At the HSE06 on r2SCAN geometries level, an H atom (neighbours Zn at 1.67 Å (which has 2 O), In at 1.91 Å (5 O); nearest O at 2.51 and 2.54 Å) at an O vacancy with one H 2.0 Å away (charge -1; as H on metal; the missing O was bonded to 3 In and 1 Zn; the metals nearest to the vacant site are Zn at 1.5 Å, In at 2.0 Å, In at 2.3 Å, In at 2.8 Å and In at 3.0 Å) in amorphous In-Zn oxide (In:Zn = 1:1) (remark: such values missed their lab check, which had only other elements; a learned potential made the glass; it may ionize in a larger cell; metals trap two of the electrons, and in HSE06 such forms are almost never as stable as charge +1; the sign means little, as η is near 1) shows a nuclear quadrupole coupling constant C_Q of ²H of 0.043 MHz and an asymmetry parameter η of the electric field gradient tensor of 0.99.
According to r2SCAN molecular dynamics, one impact of a neutral 25 eV Kr atom on amorphous SiO2 with 1.4 free OH per nm² (incident along the normal, aimed at a point 0.1 Å from the highest Si atom, on a line that passes 1.28 Å from O at the top and 1.96 Å from H 0.1 Å above the top, slab at 0 K, depths below the host's highest atom, negative above it) (remark: the total energy wasn't well conserved; one trajectory, not a mean; a learned potential made the glass) has a potential energy change ΔV at 405.5 fs along the trajectory of 9.29 eV.
According to PBEsol on HSE06 geometries, the Zr_Al–Ge_Al complex in wurtzite aluminum nitride (charge -1, spin 1/2, about Cs symmetry, nucleus: Al with 4 N at 1.88 to 1.90 Å, 5.3 Å from the atom with the most spin, mean of 2 alike) (remark: the isotropic part lacks core polarization) has an isotropic ²⁷Al HFCC of 9.76 MHz and a ²⁷Al anisotropic hyperfine constant b (A∥ = a + 2b) of 0.60 MHz.
At the r2SCAN level, an O atom (bonded to 2 In and 2 Zn at 1.95 to 2.21 Å) in non-crystalline In-Zn oxide of metal composition In:Zn = 2:1 (defect-free, quenched sample 5) (remark: such values missed their lab check; a learned potential made the glass) shows a ¹⁷O quadrupolar coupling constant C_Q of 1.64 MHz and an asymmetry parameter η of the electric field gradient tensor of 0.69.
According to RPBE, P diffusion along the Σ13 (31-40)[0001] symmetric tilt grain boundary in hcp Ru (remark: the same calculation in r2SCAN missed its lab check) has a segregation energy from the Ru lattice interior, most stable bulk site as reference (negative = stable segregation) of -2.09 eV.
At the B2GP-PLYP-D3(BJ)//ωB97X-D3(BJ) level, the gas-phase dissociation MnCp(CO)2(N2) → Mn(CO)2(N2) + Cp (remark: not checked against measurements; the double hybrid and the other functionals disagree; spin-contaminated) shows a bond dissociation energy at 0 K of 6.18 eV.
According to r2SCAN+rVV10, tetragonal (P42/nmc) Hf0.25Zr0.75O2:Gd with Gd at a cation-site fraction of 6.25% and compensating V_O at an O-site fraction of 1.56% (stress-free, one quasi-random Zr23Hf7Gd2O63 cell) has a mean net Bader charge of Gd of 2.22 e, a mean net Bader charge of Zr of 2.69 e, a mean net Bader charge of Hf of 2.73 e and a mean net Bader charge of O of -1.36 e.
At the HSE06 level, In_i in cubic zinc sulphide (in the lowest form on its migration path) (remark: a rival form or path lies close; not checked against measurements) shows a relaxation volume of the defect with charge +1, electron chemical potential at the VBM of 32.7 Å3 and a V_rel (q = +1, EF = CBM) of 42.8 Å3.
According to LAK on r2SCAN geometries, an O atom (bonded to 4 In; 2.92 Å from the defect) at an O vacancy with one H 2.2 Å away (charge -1; as H on metal; the missing O was bonded to 1 In and 2 Ga; the metals nearest to the vacant site are Ga at 1.0 Å, Ga at 1.8 Å, In at 2.7 Å, In at 3.0 Å and Zn at 3.4 Å) in amorphous In-Ga-Zn oxide (In:Ga:Zn = 2:1:1) (remark: such values missed their lab check; a learned potential made the glass; metals trap two of the electrons, and in HSE06 such forms are almost never as stable as charge +1) has a ¹⁷O quadrupolar coupling constant C_Q of 1.33 MHz.
At the ωB97M-V/C-PCM//B3LYP-D4 level, the splitting of the BF2-OSi(OH)3 cluster (borosilicate glass model) at its B-O linkage by H3PO4 with H3O⁺ participation in aqueous medium (3 further explicit waters, etchant at 1 mol/L, its parts already together, associative path) (remark: this method missed its lab check) shows a largest free energy barrier at 25 °C measured from the reactants or any preceding minimum of 47.4 kJ mol⁻¹ and a log10(k_Eyring/s⁻¹) per bond at 25 °C with 1 mol/L pre-associated etchant of 4.5.
At the HSE06 level, a vacancy of Ge next to a vacancy of Ge in diamond-cubic Ge (Fd-3m) (net spin 1 μB at charge -1 and 2 μB at charge -2) (remark: the spin is unsure; a lower electronic state was found; less sure for a partly filled level; depends on the cell's size) shows a generalized coordinate change ΔQ, charge states -1/-2 of 1.26 amu^½ Å and a max. atomic displacement, -1/-2 of 0.05 Å.
According to r2SCAN, the Mg_Ga–Al_Ga complex in wurtzite gallium nitride (charge -1) has a QTAIM charge of a single N atom 1.1 Å away from the defect centre of -1.93 e, an average partial charge from Bader analysis of 2 nitrogen atoms 2.5 Å away from the defect center of -1.81 e, an average partial charge from Bader analysis of 2 nitrogen atoms 2.6 Å away from the defect center of -1.72 e, an average partial charge from Bader analysis of 2 gallium atoms 2.7 Å away from the defect center of 1.60 e, a QTAIM charge of a single N atom 3.3 Å away from the defect centre of -1.80 e and a QTAIM charge of a single N atom 3.5 Å away from the defect centre of -1.72 e.
According to r2SCAN on r2SCAN+rVV10 geometries, a surface F atom (bonded to Si of the adsorbate; level with the adsorbate-free surface's top heavy atom) beside reacted SiH2I2 (split into FH2ISi (with F from the slab, with no bond to the surface) and I (on Si)) on silicon (100) surface in the 2×1 reconstruction with one fluorine atom bonded to each dimer atom (coverage 0.85 per nm²) (remark: other products may be lower) has a Bader effective charge of fluorine in the ground state of -0.87 e and a Bader charge on core-ionised F, counting the hole's positive charge of -0.06 e.
At the rev-vdW-DF2 level, Rh(C2H4)2Cp adsorbed on Rh(100) (remark: an adsorbate's ring lies on the surface, and has nearly left its metal; some starts fell apart, so it may be short-lived) shows a length of the Rh–H bond in the adsorbed state of 1.90 Å.
According to rev-vdW-DF2, an ordered monolayer of the carboxylic acid C12H24O3 (R-COOH → RCOO* + H*, R = 11-hydroxyundecyl, H* on a surface anion) on pristine (101) face of TiO2 in the anatase structure (3.45 molecules per nm², 2 per cell) (remark: not checked against measurements) has an energy of reaction per attached molecule starting from the unfunctionalised substrate and the gas (negative if downhill) of -2.16 eV and a reaction energy per unit area relative to the uncoated surface and gas-phase molecules (negative = favorable) of -7.4 eV/nm².
At the PBEsol on r2SCAN geometries level, interstitial V in amorphous Zr41Si11N48 (relaxed from the largest voids, mean over sites) (remark: not checked against measurements; a learned potential made the glass) shows a solution energy relative to bulk V of -0.07 eV.
At the r2SCAN+rVV10 level, the reaction O-H* + GeCl4 → O-GeCl3* + HCl (first ligand exchange) on monoclinic HfO2(-111) bearing 2.3 terminal OH and 2.3 bridging OH per nm² (hydroxylated) (1.31 nm² cell) (remark: other bonds change too) shows a zero-point energy correction to the reaction energy (separated reactants to separated products) of -0.10 eV.
At the r2SCAN level, a pair of substitutional aluminum (replacing molybdenum) and interstitial boron atoms in Mo (molybdenum) (Im-3m, no. 229) (108-site supercell, 4.77 Å apart, sharing 1 host neighbour, B beside 6 Mo) shows a shortest B-Mo interatomic distance of 1.99 Å.
According to ωB97M-V//ωB97X-D3(BJ), the gas-phase ion-pair formation e⁻ + P(iPr)3 → P(iPr)2⁻ + iPr⁺ + e⁻ (remark: not checked against measurements) has a thermodynamic energy threshold E_thr at 0 K of 9.12 eV.
At the PBEsol level, Co (cobalt) (Fm-3m, no. 225) (in shear on (111) along [1-10], other stresses relaxed) shows a shear stress based on instantaneous area at a shear strain γ of 17.5% of 7.08 GPa.
According to r2SCAN+rVV10, Sn-substituted Pca2₁ HfO2, 6.25% of cation sites ((001) film at 0% biaxial strain, one quasi-random Hf30Sn2O64 cell, lowest unconstrained path found for polarization reversal in 32 formula units) has a VTS per cation of 33.17 Å3 and a calculated Eg (at the transition state) of 4.5 eV.
At the r2SCAN+rVV10 with HSE06 band edges level, S_Te in BiSbTe3 (P2/m, no. 10) (an ordered alloy, on the 2n site with 1 Sb + 2 Bi neighbours at a mean 3.04 Å, in the growth that favours it most, with chemical potentials relative to the elements of -0.35 eV for S and 0 eV for Te) (remark: an unsure finite-size correction; not checked against measurements) shows a defect formation energy of the +2 charge state for EF at the valence band edge of 1.07 eV, a defect formation energy of the 0 charge state for EF at the valence band edge of 0.35 eV and a defect formation energy at mid-gap of 0.35 eV.
At the HISS level, oxygen vacancy near the HfSiO4/Si(001) interface (2.7 Å into the amorphous HfSiO4 from interface 1, the upper (001) face of Si against HfSiO4, at a site bonded to 2 Hf + 1 Si) (remark: one site in one model; a metastable level in HSE06; includes a wider rearrangement of the stack; not converged with the cell's size; a lower structure may be missing; the same calculation in HSE06 missed its lab check) shows a (+2/+1) charge transition level above the Si VBM of 1.30 eV.
At the r2SCAN level, the V_O–La_Hf complex in HfZrO4 (HZO) (Pc, no. 7) (polar orthorhombic phase, Hf and Zr in alternate (001) planes, charge +1, on the O site with 2 Hf at 2.04 to 2.13 Å and 1 Zr at 2.17 Å) shows an average partial charge from Bader analysis of 2 oxygen atoms 3.0 Å away from the defect center of -1.33 e, a QTAIM charge of a single Zr atom 3.1 Å away from the defect centre of 2.61 e, a QTAIM charge of a single O atom 3.1 Å away from the defect centre of -1.36 e, an average partial charge from Bader analysis of 2 oxygen atoms 3.3 Å away from the defect center of -1.33 e, a QTAIM charge of a single O atom 3.4 Å away from the defect centre of -1.33 e and a QTAIM charge of a single O atom 3.7 Å away from the defect centre of -1.35 e.
At the r2SCAN on HSE06 geometries level, Hf on La's site next to Y on La's site in hexagonal La2O3 (P-3m1) (charge 0, spin 1/2, about C1 symmetry, nucleus: Y with 5 O at 2.22 to 2.43 Å, part of the defect, 3.58 Å from the atom with the most spin) shows a spin density integrated over the atom's Voronoi cell of 0.062 electrons.
According to r2SCAN, an N vacancy with added H near the interface of Al2SiO5 on GaN(0001) (1.5 Å into the GaN from interface 1, the Ga face, (0001), of GaN against Al2SiO5) (remark: one site in one model; the defect moves or rebonds away from this site; the passivant doesn't stay bonded at the defect; not checked against measurements) has a binding energy of H relative to a free H atom (positive if bound), charge state +1 before and after binding of 1.09 eV and a binding energy with respect to free atomic hydrogen for a Fermi level at the GaN conduction-band edge (positive means favourable) of 2.40 eV.
According to RPBE//rev-vdW-DF2, SiFI3* dissociation to SiI3* + F* over Si-terminated HfSi(210) (lattice constants b < c < a) (remark: it probably has a faster way to split) has a TS energy vs. gas-phase reactant of -0.01 eV.
At the r2SCAN level, an O atom (bonded to 1 Ga and 2 Zn; 2.59 Å from the defect) at an O vacancy holding one H (charge -1; as H on metal; the missing O was bonded to 1 In and 2 Ga; nearest metals Ga at 1.7 Å, In at 1.8 Å, Ga at 2.1 Å, Ga at 3.0 Å and Ga at 3.5 Å) in a-InGaZnO (In:Ga:Zn = 2:3:1) (remark: not checked against measurements; a learned potential made the glass; the structure isn't a minimum in HSE06; metals trap two of the electrons, and in HSE06 such forms are almost never as stable as charge +1; includes a lasting rearrangement of the glass; without the cell's charged background, about 0.2 eV higher per unit of positive charge; with the core hole its sign may differ) shows a ΔEB(O 1s, initial state) with respect to the pristine-film O average of -0.70 eV and an initial-state ΔBE(O 1s) vs. the same atom without the defect of 0.12 eV.
At the HSE06 on r2SCAN geometries level, an O atom (neighbours Ga at 1.87 Å (which has 4 O), Zn at 1.98 Å (4 O), In at 2.14 Å (5 O), Ga at 2.20 Å (5 O); 2.88 Å from the defect) at an O vacancy with one H 2.5 Å away (charge 0; as H on metal; the missing O was bonded to 3 In; the metals nearest to the vacant site are In at 2.1 Å, In at 2.1 Å, In at 2.2 Å, Zn at 2.9 Å and Ga at 3.5 Å) in amorphous InGaZnO4 (cooled at 3 K/ps) (remark: a learned potential made the glass; it may ionize in a larger cell; this form is never the stable one in HSE06) shows a l = 0 component of the spin population in the atom's PAW augmentation sphere of 0.005 electrons and a p component of the local spin magnetization in the PAW sphere of 0.026 electrons.
According to r2SCAN, an O atom (bonded to 2 Ga and 1 Zn; to 2 Ga and 2 Zn without the defect; 1.81 Å from the defect) at interstitial H (charge -1; as a hydroxyl; nearest metals Zn at 2.3 Å, Zn at 2.4 Å, Ga at 2.6 Å, Zn at 2.9 Å and Ga at 2.9 Å) in amorphous Ga-Zn oxide (Ga:Zn = 1:1) (remark: not checked against measurements; a learned potential made the glass; metals trap two of the electrons; includes a lasting rearrangement of the glass; without the cell's charged background, about 0.2 eV higher per unit of positive charge; with the core hole its sign may differ) has a ΔEB(O 1s, initial state) with respect to the pristine-film O average of -0.18 eV and an initial-state ΔBE(O 1s) vs. the same atom without the defect of -0.18 eV.
According to r2SCAN, Os_Ti in TiSi (titanium monosilicide) (Pnma, no. 62) (remark: not checked against measurements) has a defect formation energy of dissolved Os, chemical potentials fixed by bulk Os and bulk Ti of 2.14 eV.
At the PBE0-D3(BJ)//ωB97X-D3(BJ) level, PH2(hmds)(g) → PH2(g) + hmds(g) (hmds: bis(trimethylsilyl)amido) (remark: not checked against measurements) shows a bond dissociation energy at 0 K of 3.28 eV.